BaP₂Pd (Cmcm, #63) was studied in PBE, where its calculated band gap equals 0.42 eV.